## ordered Mg2.5Zn0.5In4 (I-4, No. 82)
DFT-r2SCAN results
plasma frequency: 5.44 eV
rms Fermi velocity: 8.13 ×10⁵ m/s
resistivity times mean free path: 14.7 ×10⁻¹⁶ Ω m²
lowest plasma frequency: 4.29 eV
highest plasma frequency: 5.93 eV
resistivity times mean free path along best axis: 12.6 ×10⁻¹⁶ Ω m²

## Cd3YbO4 (Cmmm, No. 65)
DFT-r2SCAN results
plasma frequency: 2.34 eV
rms Fermi velocity: 2.05 ×10⁵ m/s
resistivity times mean free path: 45.0 ×10⁻¹⁶ Ω m²
lowest plasma frequency: 2.18 eV
highest plasma frequency: 2.42 eV
resistivity times mean free path along best axis: 40.8 ×10⁻¹⁶ Ω m²

## Mg15Sc2Ba2 (R-3m, No. 166)
DFT-r2SCAN results
plasma frequency: 2.67 eV
rms Fermi velocity: 3.45 ×10⁵ m/s
resistivity times mean free path: 26.2 ×10⁻¹⁶ Ω m²
lowest plasma frequency: 2.66 eV
highest plasma frequency: 2.67 eV
resistivity times mean free path along best axis: 26.1 ×10⁻¹⁶ Ω m²

## La3Ge3Si2 (Cmcm, No. 63)
DFT-r2SCAN results
plasma frequency: 2.92 eV
rms Fermi velocity: 4.02 ×10⁵ m/s
resistivity times mean free path: 25.2 ×10⁻¹⁶ Ω m²
lowest plasma frequency: 2.01 eV
highest plasma frequency: 3.64 eV
resistivity times mean free path along best axis: 16.4 ×10⁻¹⁶ Ω m²

## MgY2Se (R-3m, No. 166)
r²SCAN+rVV10 results
plasma frequency: 3.21 eV
rms Fermi velocity: 4.05 ×10⁵ m/s
resistivity times mean free path: 20.1 ×10⁻¹⁶ Ω m²
lowest plasma frequency: 3.20 eV
highest plasma frequency: 3.23 eV
resistivity times mean free path along best axis: 19.6 ×10⁻¹⁶ Ω m²

## RhGa2Ge (Cmcm)
DFT-r2SCAN results
plasma frequency: 3.83 eV
rms Fermi velocity: 6.78 ×10⁵ m/s
resistivity times mean free path: 23.6 ×10⁻¹⁶ Ω m²
lowest plasma frequency: 2.88 eV
highest plasma frequency: 4.95 eV
resistivity times mean free path along best axis: 14.6 ×10⁻¹⁶ Ω m²

## Al6TaTi (P4/mmm, No. 123)
DFT-r2SCAN results
plasma frequency: 2.86 eV
rms Fermi velocity: 4.47 ×10⁵ m/s
resistivity times mean free path: 28.5 ×10⁻¹⁶ Ω m²
lowest plasma frequency: 2.57 eV
highest plasma frequency: 2.99 eV
resistivity times mean free path along best axis: 26.4 ×10⁻¹⁶ Ω m²

## Zn3Rh4Nb2 (C2/m, No. 12)
DFT-r2SCAN results
plasma frequency: 3.70 eV
rms Fermi velocity: 4.47 ×10⁵ m/s
resistivity times mean free path: 17.1 ×10⁻¹⁶ Ω m²
lowest plasma frequency: 2.62 eV
highest plasma frequency: 4.79 eV
resistivity times mean free path along best axis: 10.4 ×10⁻¹⁶ Ω m²

## Ir2SmB2 (Fddd, No. 70)
DFT-r2SCAN results
plasma frequency: 4.03 eV
rms Fermi velocity: 4.73 ×10⁵ m/s
resistivity times mean free path: 15.7 ×10⁻¹⁶ Ω m²
lowest plasma frequency: 3.42 eV
highest plasma frequency: 4.97 eV
resistivity times mean free path along best axis: 10.8 ×10⁻¹⁶ Ω m²

## Pt4NiSc5 (P4/mmm, No. 123)
DFT-r2SCAN results
plasma frequency: 6.63 eV
rms Fermi velocity: 7.17 ×10⁵ m/s
resistivity times mean free path: 8.33 ×10⁻¹⁶ Ω m²
lowest plasma frequency: 6.29 eV
highest plasma frequency: 6.80 eV
resistivity times mean free path along best axis: 7.96 ×10⁻¹⁶ Ω m²

## Pd3Sr2GeSb4 (P-4m2, No. 115)
DFT-r2SCAN results
plasma frequency: 3.59 eV
rms Fermi velocity: 5.94 ×10⁵ m/s
resistivity times mean free path: 24.8 ×10⁻¹⁶ Ω m²
lowest plasma frequency: 1.67 eV
highest plasma frequency: 4.23 eV
resistivity times mean free path along best axis: 18.2 ×10⁻¹⁶ Ω m²

## Au6Rh3Ba14 (Cm, No. 8)
DFT-r2SCAN results
plasma frequency: 1.22 eV
rms Fermi velocity: 1.84 ×10⁵ m/s
resistivity times mean free path: 64.7 ×10⁻¹⁶ Ω m²
lowest plasma frequency: 1.04 eV
highest plasma frequency: 1.39 eV
resistivity times mean free path along best axis: 53.6 ×10⁻¹⁶ Ω m²

## Co6Ti5Sc (Immm, No. 71)
DFT-r2SCAN results
plasma frequency: 3.85 eV
rms Fermi velocity: 3.91 ×10⁵ m/s
resistivity times mean free path: 13.8 ×10⁻¹⁶ Ω m²
lowest plasma frequency: 3.67 eV
highest plasma frequency: 4.04 eV
resistivity times mean free path along best axis: 12.7 ×10⁻¹⁶ Ω m²

## Ga5Ru4Co (P4/mmm, No. 123)
DFT-r2SCAN results
plasma frequency: 5.34 eV
rms Fermi velocity: 4.25 ×10⁵ m/s
resistivity times mean free path: 8.74 ×10⁻¹⁶ Ω m²
lowest plasma frequency: 4.31 eV
highest plasma frequency: 5.79 eV
resistivity times mean free path along best axis: 7.44 ×10⁻¹⁶ Ω m²

## Nb5H4 (I4/m, No. 87)
DFT-r2SCAN results
plasma frequency: 4.12 eV
rms Fermi velocity: 6.08 ×10⁵ m/s
resistivity times mean free path: 19.6 ×10⁻¹⁶ Ω m²
lowest plasma frequency: 4.07 eV
highest plasma frequency: 4.14 eV
resistivity times mean free path along best axis: 19.4 ×10⁻¹⁶ Ω m²

## Cu3Rh (C2/m, No. 12)
DFT-r2SCAN results
plasma frequency: 5.11 eV
rms Fermi velocity: 4.89 ×10⁵ m/s
resistivity times mean free path: 9.98 ×10⁻¹⁶ Ω m²
lowest plasma frequency: 4.13 eV
highest plasma frequency: 5.90 eV
resistivity times mean free path along best axis: 7.18 ×10⁻¹⁶ Ω m²

## GaZn7Pt4 (P-1, No. 2)
DFT-r2SCAN results
plasma frequency: 4.67 eV
rms Fermi velocity: 6.81 ×10⁵ m/s
resistivity times mean free path: 16.6 ×10⁻¹⁶ Ω m²
lowest plasma frequency: 3.56 eV
highest plasma frequency: 5.69 eV
resistivity times mean free path along best axis: 11.8 ×10⁻¹⁶ Ω m²

## Sc3InO (Pm-3m)
DFT-r2SCAN results
plasma frequency: 3.44 eV
rms Fermi velocity: 3.47 ×10⁵ m/s
resistivity times mean free path: 14.8 ×10⁻¹⁶ Ω m²

## AlPd7P2Te2 (I4/mmm, No. 139)
DFT-r2SCAN results
plasma frequency: 4.82 eV
rms Fermi velocity: 7.52 ×10⁵ m/s
resistivity times mean free path: 17.3 ×10⁻¹⁶ Ω m²
lowest plasma frequency: 1.97 eV
highest plasma frequency: 5.74 eV
resistivity times mean free path along best axis: 12.9 ×10⁻¹⁶ Ω m²

## Pd3Ca2P4 (I4/mmm, No. 139)
DFT-r2SCAN results
plasma frequency: 3.94 eV
rms Fermi velocity: 5.45 ×10⁵ m/s
resistivity times mean free path: 19.1 ×10⁻¹⁶ Ω m²
lowest plasma frequency: 1.56 eV
highest plasma frequency: 4.70 eV
resistivity times mean free path along best axis: 13.5 ×10⁻¹⁶ Ω m²

## HfZrPtCu (Amm2)
DFT-r2SCAN results
plasma frequency: 3.25 eV
rms Fermi velocity: 3.21 ×10⁵ m/s
resistivity times mean free path: 16.4 ×10⁻¹⁶ Ω m²
lowest plasma frequency: 2.63 eV
highest plasma frequency: 4.09 eV
resistivity times mean free path along best axis: 11.1 ×10⁻¹⁶ Ω m²

## Ga8Pd2Ni (C2/m, No. 12)
DFT-r2SCAN results
plasma frequency: 5.65 eV
rms Fermi velocity: 8.48 ×10⁵ m/s
resistivity times mean free path: 13.8 ×10⁻¹⁶ Ω m²
lowest plasma frequency: 5.27 eV
highest plasma frequency: 6.09 eV
resistivity times mean free path along best axis: 12.4 ×10⁻¹⁶ Ω m²

## RhHfSi2 (Cmcm, No. 63)
DFT-r2SCAN results
plasma frequency: 4.16 eV
rms Fermi velocity: 4.81 ×10⁵ m/s
resistivity times mean free path: 14.6 ×10⁻¹⁶ Ω m²
lowest plasma frequency: 2.84 eV
highest plasma frequency: 5.05 eV
resistivity times mean free path along best axis: 10.6 ×10⁻¹⁶ Ω m²

## AuAgTe2 (Immm, No. 71)
r²SCAN+rVV10 results
plasma frequency: 3.25 eV
rms Fermi velocity: 6.03 ×10⁵ m/s
resistivity times mean free path: 30.7 ×10⁻¹⁶ Ω m²
lowest plasma frequency: 3.09 eV
highest plasma frequency: 3.41 eV
resistivity times mean free path along best axis: 29.8 ×10⁻¹⁶ Ω m²